| Formula | System | Method | Remark | Result |
|---|---|---|---|---|
| gas-phase reaction RuCp2 + NH3 → RuCp(NH2) + CpH | - | PBE0-D3(BJ) | not checked against measurements | ΔrH(298 K) 298.2 kJ/mol; ΔS of reaction at T = 298 K and p = 1 bar 67 J/(mol K) |
| isolated Ru adatom on Cu(110) under 3% biaxial compressive strain | - | PBEsol | not checked against measurements; the adatom is metastable, as it's lower once it enters or rearranges the surface | Ea for hopping along the second-fastest diffusion direction 2.266 eV; adatom–surface atom exchange barrier, Eex 0.181 eV |
| gas-phase dissociative electron attachment e⁻ + SeMeCl → SeMe + Cl⁻ | - | PBE0-D3(BJ)//ωB97X-D3(BJ) | not checked against measurements | thermodynamic threshold (T = 0 K) -0.86 eV |
| Si(100)-(2×1), with one H on each dimer atom, after replacing 6.8 H per nm² by I | reaction H(surface) + HI(g) → I(surface) + H2(g), 1.18 nm² cell | RPBE//r2SCAN+rVV10 | r2SCAN+rVV10 missed its lab check on metals | mean ΔE_rxn from zero up to this coverage -0.38 eV; average reaction energy from 5.1 per nm² to this coverage 0.11 eV |
| amorphous SiO2 after drying, with 1.4 free OH/nm² and exposed, strained Si centers | surface Si atom (bonded to 3 O, and to F of the adsorbate; 1.2 Å below the adsorbate-free surface's top heavy atom) beside reacted F2 (split into 2 × F (on Si)), coverage 0.69 per nm² | PBEsol ΔSCF on r2SCAN+rVV10 geometries | its lab check passed, but had no case like this; one small patch, and a learned potential made the glass; the surface is metastable, as it has a lower form; other products may be lower | BE(Si 2p3/2) relative to E_vac of the surface prior to adsorption (single-line experimental calibration) 108.98 eV; XPS chemical shift of Si 2p3/2 from the substrate component 0.41 eV |
| (2×2)-O_hcp/Ru(0001) at θ_O = 0.25 | C atom (in C4F5; bonded to F and 2 C, and to Ru of the surface; one of 2 alike) of reacted hexafluorobutadiene (split into F (on Ru) and C4F5 (on O and Ru)), coverage 0.99 per nm² | RPBE ΔSCF on r2SCAN+rVV10 geometries | not checked against measurements; other products may be lower | core-level C 1s binding-energy shift (relative to C bonded to 2 C and F in gaseous C4F6, after adding the adsorbate-free surface's work function) -3.45 eV |
| Cl loss from SiCl4* to give SiCl3* and Cl* on the Si-terminated (10-11) facet of hexagonal-phase MoSi2 | - | r2SCAN+rVV10//rev-vdW-DF2 | the same calculation in rev-vdW-DF2 missed its lab check | ETS − EIS, with the adsorbed reactant as initial state 0.92 eV; saddle-point energy with respect to the gaseous reactant 0.48 eV |
| substitutional Ru on Co sites at the Σ11 (113)[1-10] symmetric tilt grain boundary of fluorite-type CoSi2 | one solute atom per 0.94 nm² | PBEsol | not checked against measurements; the fracture surfaces are metastable | change in Griffith work of interfacial separation per solute atom (Rice-Wang, negative if embrittling), solute at the energetically preferred site on either fracture surface 0.37 eV |
| isolated slab with 6 metal-atom layers built from bulk P21/c ZrO2 in the (-111) orientation | bare, doped with 2 Y for Zr and 1 O vacancy per 44 Å² cell, dopants in the middle layers | r2SCAN+rVV10 | not checked against measurements | ⟨ECoN⟩ of Y 6.45; mean distance from Y to its bonded neighbours 2.274 Å; average Bader charge of Y 2.24 e; minimum Y–Y separation 3.58 Å; min. V_O–Y spacing 1.98 Å; mean bond-vector change far from the dopant atoms 0.06 Å |
| gas-phase dissociation BMeCl2⁺ → BMeCl + Cl⁺ | - | ωB97M-V//ωB97X-D3(BJ) | not checked against measurements | E_diss at 0 K 7.39 eV |
| glassy InGaZnO4 | Zn atom (neighbours O at 1.87, 1.91, 1.94 and 2.09 Å; nearest metal Zn at 3.07 Å; 3.91 Å from the defect) at interstitial H (charge 0; as H on metal; nearest metals Zn at 1.7 Å, Ga at 2.4 Å, In at 2.7 Å, Zn at 2.8 Å and Ga at 2.9 Å) | r²SCAN | a learned potential made the glass; the structure isn't a minimum in HSE06; the isotropic part lacks core polarization; this form is never the stable one in HSE06 | ⁶⁷Zn isotropic hyperfine parameter A_iso -4.0 MHz; principal value of A(⁶⁷Zn) with the smallest magnitude -1.1 MHz; intermediate-magnitude ⁶⁷Zn A-tensor principal component -4.4 MHz; principal ⁶⁷Zn hyperfine coupling constant of largest magnitude -6.6 MHz |
| an adlayer of SiCl on Pt(111) | 1.29 nm² cell | rev-vdW-DF2 | the surface itself rearranges; at best metastable in rev-vdW-DF2 | adsorbate formation energy, averaged over all adsorbates at 8.6/nm², with respect to SiH4(g), HCl(g) and H2(g) -2.62 eV; adsorbate formation energy, averaged over all adsorbates at 9.3/nm², with respect to SiH4(g), HCl(g) and H2(g) -2.45 eV |
| isolated neutral B–Ga atom pair | lowest electronic state found, positive if the Ga end is positive | scalar-relativistic r2SCAN | - | dipole moment at a separation of 0.8 Å 0.79 D; dipole moment at a separation of 0.9 Å 0.96 D; dipole moment at a separation of 1 Å 1.12 D; dipole moment at a separation of 1.1 Å 1.27 D; dipole moment at a separation of 1.2 Å 0.92 D; dipole moment at a separation of 1.3 Å 0.85 D |
| amorphous In-Ga-Zn-O (In:Ga:Zn = 10:1:1) | O atom (bonded to 2 In and 1 Zn; 3.83 Å from the defect) at an O vacancy (charge +2; the missing O was bonded to 3 In; nearest metals In at 1.9 Å, In at 2.2 Å, In at 2.6 Å, In at 3.5 Å and In at 3.7 Å) | HSE06 on r2SCAN geometries | such values missed their lab check; a learned potential made the glass; the structure isn't a minimum in HSE06; includes a lasting rearrangement of the glass | electric quadrupole coupling constant C_Q of the O-17 nucleus 5.51 MHz |
| cubic indium oxide | vacancy–H defect pair (V_In–H_i), charge -2, C1 symmetry, local vibrational mode: the highest of 3, mainly a stretch of O-H | r²SCAN | - | mode kinetic energy fraction on the defect H 0.94; modal KE fraction (O neighbour, 0.99 Å from defect H) 0.06; tilt of the defect H atom's oscillation direction away from ⟨111⟩ 12 degrees |
| w-GaN:Sc with Sc at 8.33% of cation sites | (0001) film at 0% biaxial strain, one quasi-random Ga44Sc4N48 cell, single domain | r2SCAN+rVV10 | - | clamped-ion piezoelectric constant e33 -0.88 C m⁻²; e33 − e33^(0), with e33^(0) the clamped-ion term 1.87 C m⁻²; clamped-ion elastic constant C33 435 GPa |
| the aqueous cleavage of the Si-O bond of Si(OH)2-O in the ring Si(OH)2O(Si(OH)2O)2 (a cluster model of strained SiO2) by H3PO4 | 3 further explicit waters, etchant at 1 mol/L, an alternative to the lowest path found, associative path | ωB97M-V/C-PCM//B3LYP-D4 | this method missed its lab check | ΔG‡(25 °C, largest rise from reactants or any earlier minimum) 77.1 kJ/mol |
| the reaction BH2F* → BH2* + F* on Mo(111) | - | rev-vdW-DF2 | not checked against measurements | reaction energy with each species adsorbed separately -0.61 eV |
| an O vacancy near the interface of SiO2 on Si0.75Ge0.25(001) strained to Si | 5.7 Å into the amorphous SiO2 from interface 1, total charge 0, reaction: Si-Si + H2 → Si-H + H-Si | r²SCAN | one path at one site in one model; not checked against measurements | EIS − E(site⁰) − E(H2, gas) 0.55 eV; saddle-point energy relative to the neutral site and H2 at infinite separation 2.22 eV; FS energy referenced to the separated reactants, neutral site and gas-phase H2 -1.17 eV |
| Al(CH2CHCH2)(CH3)2* → Al(CH2CHCH2)(CH3)* + CH3* on Al/Ir-terminated IrAl(110) | - | harmonic transition-state theory on r2SCAN+rVV10//rev-vdW-DF2 | the same calculation in rev-vdW-DF2 missed its lab check on barriers; close to its periodic image, so may depend on the cell's size | 200 °C forward rate constant, log10(k/s⁻¹) 10.7; 300 °C forward rate constant, log10(k/s⁻¹) 11.1; 400 °C forward rate constant, log10(k/s⁻¹) 11.5; log10(k_rev/s⁻¹) at 300 °C, per site at unit coverages 8.4; log10 of the reaction probability per gas-surface collision at 300 °C 0.0 |
| B1 lanthanum antimonide | r2SCAN structure | r2SCAN + Boltzmann transport with a constant mean free path | this method missed its lab check; without dispersion, so weakly bound layers or chains may lie too far apart; its Fermi surface is small, so slight doping could change this greatly; the bands' parts of the mean Hall coefficient nearly cancel, so unequal scattering could change even its sign | ordinary Hall effect (OHE) coefficient at 295 K (weak field, negative for electrons) -96.9 ×10⁻¹⁰ m³/C |
| O/TiN(111) (1 ML in bulk-continuation N sites, 1/3 of the O present as OH) | surface O atom (bonded to 3 Ti, and to Hf of the adsorbate; level with the adsorbate-free surface's top heavy atom; one of 3 alike) beside the adsorbed product of the step O-H* + HfCl4 → O-HfCl3* + HCl, coverage 1.08 per nm² | r2SCAN+rVV10 | an idealized termination; the product may have lower forms | shortest O–Ti bond length 2.04 Å; longest O–Ti bond length 2.07 Å; r(O_surf–Hf_ads) 2.24 Å |
| amorphous In-Ga-Zn-O (In:Ga:Zn = 3:1:1) | Zn atom (bonded to 4 O; 2.77 Å from the defect) at an O vacancy (charge 0; the missing O was bonded to 1 In and 3 Zn; nearest metals In at 1.2 Å, Zn at 2.0 Å, Zn at 2.4 Å, Zn at 2.8 Å and Zn at 3.3 Å) | r²SCAN | not checked against measurements; a learned potential made the glass; with the core hole its sign may differ | Zn 1s binding energy shift without final-state effects, relative to the Zn average in the defect-free film 0.32 eV; initial-state ΔBE(Zn 1s) vs. the same atom without the defect 0.18 eV |
| the reaction N(CH3)3* → CH3N(CH2)CH3* + H* on Al-terminated Al3Ta(110) | - | harmonic transition-state theory on RPBE//rev-vdW-DF2 | a lower minimum than the products' lies just after the saddle | log10(k_rev/s⁻¹) at 300 °C, per site at unit coverages 2.6 |